Simulation summary

According to r²SCAN, monoclinic sodium titanium oxide (Na2Ti6O13) (C2/m) has a rigidity modulus of 38.7 GPa, a Young's modulus of 106 GPa, a Poisson ratio (ν) of 0.36, a mass per unit volume of 3.51 g/cm^3, a bulk modulus under hydrostatic loading of 122 GPa and a universal elastic anisotropy index of 4.1.
According to r2SCAN+rVV10, monoclinic C2H8Br3CdN (P2_1/c) has a rigidity modulus of 5.9 GPa, a Young's modulus of 15.6 GPa, a Poisson ratio (ν) of 0.33, a mass per unit volume of 3.24 g/cm^3, a bulk modulus under hydrostatic loading of 13.6 GPa and a universal elastic anisotropy index of 1.9.